Compound; Theory; Electric dipole magnitude [D]
gaseous In(CH3N(CH3)NH)F2; ωB97X-D3(BJ); 4.46